Simulation summary

Task: estimate the LAK result for B1 Co3 Sn1 [Pm-3m, #221] ([001], [110] shear strain component = +2.25%).
Answer: N(E) within ~0.2 eV of EF 0.745 states/eV per atom, E(ε) − E(0) 1.097 meV/atom and σ_shear 1.380 GPa

Task: estimate the r2SCAN result for NbIr2Co [Ama2].
Answer: N(E) within ~0.2 eV of EF 0.547 states/eV per atom, Hill-averaged shear modulus GH 164.3 GPa, isotropic Young's modulus in the Voigt–Reuss–Hill (VRH) scheme 418.4 GPa, Hill-averaged Poisson ratio 0.273, speed of sound (longitudinal, polycrystalline) 5.745 km/s and isotropic aggregate VS 3.209 km/s

Task: estimate the PBEsol result for alpha-Sr2CrO4 [I4/mmm].
Answer: N(E) within ~0.2 eV of EF 0.387 states/eV per atom, spin polarization around the Fermi energy 90.52 % and largest local spin magnetic moment μ_spin 1.776 μ_B

Task: estimate the PBEsol result for Al1 La1 Zn1 [P63mc, #186] ([11-20], [1-100] shear strain component = +2.25%) (remark: doubtful: the average over energy may be far from the value at the Fermi level itself, and can even change the other way).
Answer: N(E) within ~0.2 eV of EF 0.268 states/eV per atom

Task: estimate the HSE06 result for Ba1 La1 Pt1 [P4/nmm, #129] (remark: doubtful).
Answer: N(E) within ~0.2 eV of EF 0.821 states/eV per atom

Task: estimate the HSE06 result for Mg2PdAl [P4/mmm] (-3.6% uniaxial strain along [100], other dimensions held).
Answer: N(E) within ~0.2 eV of EF 0.268 states/eV per atom and average Fermi velocity 11.29 10⁵ m/s

Task: estimate the LDA result for Co3 Ni2 Pt1 [P2/m, #10].
Answer: N(E) within ~0.2 eV of EF 1.206 states/eV per atom, spin polarization around the Fermi energy -69.28 % and largest local spin magnetic moment μ_spin 1.666 μ_B

Q: What does rVV10 give for Hf2 S5 Te1 V1 [P3m1, #156] (lattice parameters set to Hf2TaS5Te values)?
A: The N(E) within ~0.2 eV of EF is 0.388 states/eV per atom, the spin polarization around the Fermi energy is 73.01 % and the largest local spin magnetic moment μ_spin is 1.257 μ_B.

Task: estimate the PBEsol result for Cr2 Cu5 Ni1 [I4/mmm, #139].
Answer: N(E) within ~0.2 eV of EF 0.626 states/eV per atom, spin polarization around the Fermi energy 22.78 %, Hill-averaged shear modulus GH 60.22 GPa, isotropic Young's modulus in the Voigt–Reuss–Hill (VRH) scheme 160.4 GPa, C11 253.5 GPa and C12 86.43 GPa

Q: What does r2SCAN give for Sc4FeZn [P4/mmm] (on the lattice of Ti4FeZn)?
A: The N(E) within ~0.2 eV of EF is 0.970 states/eV per atom.

Q: What does r2SCAN give for Be1 Cu1 Se2 [I-42d, #122] (uniaxial [110] strain of +1%)?
A: The N(E) within ~0.2 eV of EF is 0.679 states/eV per atom, the E(ε) − E(0) is 0.347 meV/atom and the axial stress under uniaxial loading (tensile positive) is 0.773 GPa.

Task: estimate the r2SCAN result for Li4 Zn3 [R-3m, #166] (starting from the R-3m structure).
Answer: N(E) within ~0.2 eV of EF 0.278 states/eV per atom and energy relative to the I4/mmm phase -36.82 meV/atom

Task: estimate the PBEsol result for Al2 Co5 V1 [R-3m, #166] (remark: doubtful).
Answer: N(E) within ~0.2 eV of EF 0.901 states/eV per atom, spin polarization around the Fermi energy -32.77 % and largest local spin magnetic moment μ_spin 1.579 μ_B

Q: What does HSE06+D3(BJ) give for Hf3 S2 Se2 Te2 [P3m1, #156] ([1-100], [0001] shear strain component = +5.4%)?
A: The N(E) within ~0.2 eV of EF is 0.078 states/eV per atom.

Task: estimate the optB86b-vdW result for TaSiGe [P3112] (-0.8% uniaxial strain along [0001]).
Answer: N(E) within ~0.2 eV of EF 0.344 states/eV per atom

Task: estimate the LDA result for Hf4GaGeSi2 [P-6m2].
Answer: N(E) within ~0.2 eV of EF 0.385 states/eV per atom